{"compound": "boron substituted for germanium on the film side of the interface between amorphous Ti₀.₃₃(Si,Ge)0.67 and the Si₀.₅Ge₀.₅ substrate (sample 2, site 1, surrounded by 1 Ti and 4 Ge)", "method": "PET-MAD (a learned potential, unrelaxed)", "E_seg relative to the bulk [eV]": 0.133}
{"compound": "substitutional As on Si site 1 of plane 2, with 4 Si nearest neighbors, in sample 2 of an amorphous Ti₀.₃₃Si₀.₆₇ contact to Si", "method": "PET-MAD (a learned potential, unrelaxed)", "E_seg relative to the bulk [eV]": -0.293}
{"compound": "a (10-11) grain boundary in Ru with C in hole 1 and C in hole 3", "method": "r2SCAN", "per-defect segregation energy [eV]": -0.453, "specific grain-boundary energy [J/m2]": -0.53, "excess volume ΔV/A [angstrom]": 1.04, "specific resistance AR [fΩ m²]": 0.979}
{"compound": "substitutional Sb on Si site 1 of plane 5, with 4 Si nearest neighbors, in sample 3 of an amorphous Mo₀.₃₃Si₀.₆₇ contact to Si", "method": "r²SCAN (VASP, relaxed, spin orbit: False)", "E_seg relative to the bulk [eV]": -0.458, "Φ_Bn shift [eV]": -1.22, "dopant-induced volume change ΔV [Å^3]": 8.70}
{"compound": "SiH(NH₂) insertion step at the H₃Si–PH₂ bond", "method": "ωB97M-V (PySCF, def2-TZVPD)", "binding energy of the pre-reaction complex [kJ/mol]": 14.30, "energy of the insertion transition state relative to the free reactants [kJ/mol]": 53.39, "overall reaction energy [kJ/mol]": -142.02}
{"compound": "sample 4 of an amorphous Ti₀.₅₀Ge₀.₅₀ contact on Ge with the Ga dopant next to 4 Ge at void site 1 of the film", "method": "HSE06 + SOC", "E_seg relative to the bulk [eV]": 0.206, "Φ_Bn shift [eV]": -0.184}
{"compound": "N jump along Si(0)-Si(II)-O in model B of the Si(001)–SiO₂ interface strained by -2.0% (entry no. 30, Si-Si distance 2.37 Å, Si-O-Si angle 143°)", "method": "PET-MAD (a learned potential)", "ΔE of the hop [eV]": 4.20, "migration energy [eV]": 4.74}
{"compound": "Ru (112̄3) GB structure 2 with vacancies V_Ru (loose site) + V_Ru (tight site)", "method": "PET-MAD (a learned potential)", "per-defect segregation energy [eV]": -1.09, "specific grain-boundary energy [J/m2]": 3.16, "excess volume ΔV/A [angstrom]": 0.640}
{"compound": "germanium diffusing along Si³⁺–O–Si⁴⁺ bridge 3 (bond angle 124°) in SiO₂/Si(111) interface model A strained by -1.0%", "method": "PET-MAD (a learned potential)", "formation energy with respect to the atom in crystalline silicon [eV]": 4.21, "ΔE of the hop [eV]": 1.05}
{"compound": "atomic oxygen on an Al monolayer on Pt/Al(111) at a strain of +7%", "method": "PET-MAD (a learned potential)", "E_ad of O at 1/4 ML coverage [eV]": -5.52, "ΔE_ads(O, 1/4 → 1/2 ML) [eV]": -5.89, "O adsorption energy (θ = 1/2 → 1 ML) [eV]": -6.92, "ω_⊥ of adsorbed O at θ = 1/4 ML [cm-1]": 341}
{"compound": "Σ13(320) grain boundary in Mo with C at interstitial sites 2 and 3 and at the tight substitutional site", "method": "PET-MAD (a learned potential)", "per-defect segregation energy [eV]": -1.60, "specific grain-boundary energy [J/m2]": -0.459, "excess volume ΔV/A [angstrom]": 0.509}
{"compound": "O-covered Al(111) prepared by dosing 10 L of O₂ at 450 K", "method": "kinetic Monte Carlo on BEEF-vdW (Quantum ESPRESSO)", "oxygen surface coverage [ML]": 0.84}
{"compound": "O-covered Os(0001) prepared by dosing 100 L of O₂ at 300 K", "method": "kinetic Monte Carlo on PET-MAD (a learned potential)", "oxygen surface coverage [ML]": 0.92}
{"compound": "substitutional Sb on Si site 1 (3 Ge and 1 Si neighbors) in layer 3 of the a-Ti₀.₅₀(Si,Ge)0.50/Si₀.₅Ge₀.₅ interface (sample 7)", "method": "r2SCAN", "dopant-induced volume change ΔV [Å^3]": 8.99, "remaining energy difference once the dopant is removed [eV]": 0.00049, "magnitude of the volume change remaining once the dopant is removed [Å^3]": 0.052}
{"compound": "substitutional Ga on Si site 1 (2 Ge and 2 Si neighbors) in layer 3 of the a-Ti₀.₅₀(Si,Ge)0.50/Si₀.₅Ge₀.₅ interface (sample 3)", "method": "a tunnelling model on r²SCAN (VASP, relaxed)", "log₁₀[ρ_c/(Ω cm²)]": -9.21}
{"compound": "O–Si(IV)–O diffusion step for arsenic at the model D interface between Si(111) and SiO₂ (around site 3, with Si–O–Si angles of 127° and 134°)", "method": "PET-MAD (a learned potential)", "formation energy with respect to the atom in crystalline silicon [eV]": 2.99, "ΔE of the hop [eV]": 2.15}
{"compound": "a-Ti₀.₅₀(Si,Ge)0.50/Si₀.₅Ge₀.₅ (contact sample 4, dopant: P on Ge, plane 4, site 4, NN: 3 Ge, 1 Si)", "method": "r²SCAN (VASP, relaxed)", "E_seg relative to the bulk [eV]": -0.285, "Φ_Bn shift [eV]": -0.473, "dopant-induced volume change ΔV [Å^3]": 5.37}
{"compound": "clean Cu Σ3(112) GB", "method": "LDA (CP2K, on a learned potential's structure)", "specific resistance AR [fΩ m²]": 0.1049}
{"compound": "S hop along Si2+–O–Si4+ (Si(001)/SiO₂ interface, model A, crossing 29, θ(Si–O–Si) = 171°)", "method": "HSE06", "formation energy with respect to the atom in crystalline silicon [eV]": 1.44, "ΔE of the hop [eV]": 0.294, "migration energy [eV]": 0.675}
{"compound": "Σ5(210) grain boundary in Cu, second form, with C in hole 1 and O in hole 2 and O in hole 3", "method": "PET-MAD (a learned potential)", "per-defect segregation energy [eV]": -0.78, "specific grain-boundary energy [J/m2]": -0.256, "excess volume ΔV/A [angstrom]": 0.957}
{"compound": "2-fold supercell of the Σ11(113) copper boundary with S solute occupying the compressed lattice site", "method": "PET-MAD (a learned potential)", "per-defect segregation energy [eV]": 0.0428, "excess volume ΔV/A [angstrom]": 0.824}
{"compound": "substitutional Al on Si site 1 of plane 2, with 4 Si nearest neighbors, in sample 14 of an amorphous Ti₀.₅₀Si₀.₅₀ contact to Si", "method": "a tunnelling model on HSE06 + SOC", "log₁₀[ρ_c/(Ω cm²)]": -8.69}
{"compound": "a (11-22) grain boundary in Ru with O in hole 1", "method": "PET-MAD (a learned potential)", "per-defect segregation energy [eV]": -0.512, "specific grain-boundary energy [J/m2]": 0.189, "excess volume ΔV/A [angstrom]": 0.309}
{"compound": "Σ5(310) boundary in copper with S occupying interstice 1 and O occupying interstice 3", "method": "LDA (Quantum ESPRESSO, on a learned potential's structure, mesh ang: 42)", "per-defect segregation energy [eV]": -1.31, "specific grain-boundary energy [J/m2]": -1.07}
{"compound": "oxygen on Be(0001) at -4.9% strain", "method": "r²SCAN (our DFT code)", "E_ad of O at 1/4 ML coverage [eV]": -3.54, "ΔE_ads(O, 1/4 → 1/2 ML) [eV]": -2.82, "O adsorption energy (θ = 1/2 → 1 ML) [eV]": 0.315, "ω_⊥ of adsorbed O at θ = 1/4 ML [cm-1]": 568}
{"compound": "the insertion of Al(CH3) into H3C-SiH2Cl", "method": "OrbMol (a learned potential, on PBE0 structures)", "energy of the insertion transition state relative to the free reactants [kJ/mol]": 110.83, "overall reaction energy [kJ/mol]": -93.94, "singlet–triplet gap of the inserting species [kJ/mol]": 135.27}
{"compound": "Cu Σ11(113) GB + B_i (site 1) + H_i (site 3)", "method": "PET-MAD (a learned potential)", "per-defect segregation energy [eV]": -0.346, "specific grain-boundary energy [J/m2]": -0.704, "excess volume ΔV/A [angstrom]": 0.869}
{"compound": "Si hop at the Si(001)/SiO₂ interface (model A, ε = -2.0%, path 5 across C_(Si³⁺)–O–Si⁴⁺, θ(Si–O–Si) = 134°)", "method": "HSE06 (VASP, on relaxed structures, arrangements: 3)", "formation energy with respect to the atom in crystalline silicon [eV]": 2.12, "ΔE of the hop [eV]": 1.31}
{"compound": "O–Si⁴⁺–O migration pathway of boron around site 5 at the interface between Si(111) and SiO₂ (model A, Si–O–Si angles of 124° and 117°)", "method": "r²SCAN (VASP, on a learned potential's structure)", "formation energy with respect to the atom in crystalline silicon [eV]": 2.65, "ΔE of the hop [eV]": 0.361}
{"compound": "C hopping along O-Si⁴⁺-O at a Si(110)/SiO2 interface, model A (around 8: Si-O-Si 129° and 153°) at +4.6% strain", "method": "HSE06", "ΔE of the hop [eV]": -0.613, "migration energy [eV]": 1.91}
{"compound": "C dopant occupying void site 3, surrounded by 1 Ti and 4 Si atoms, in the film of amorphous-Ti₀.₅₀Si₀.₅₀-on-Si contact sample 2", "method": "r2SCAN", "dopant-induced volume change ΔV [Å^3]": 10.2, "remaining energy difference once the dopant is removed [eV]": -0.013, "magnitude of the volume change remaining once the dopant is removed [Å^3]": 10}
{"compound": "substitutional Ga on Si site 3 of plane 5, with 4 Si nearest neighbors, in sample 8 of an amorphous Ti₀.₅₀Si₀.₅₀ contact to Si", "method": "r²SCAN (VASP, relaxed)", "E_seg relative to the bulk [eV]": -0.224, "Φ_Bn shift [eV]": 1.09, "dopant-induced volume change ΔV [Å^3]": 0.552}